Computed values

According to r²SCAN-L, a neutral Ga vacancy in AgGaSe2O8 in C2/m (48-atom cell) has a net μ_spin per cell of 3 Bohr magnetons and a maximum spin magnetic moment on a single atom of 0.408 Bohr magnetons.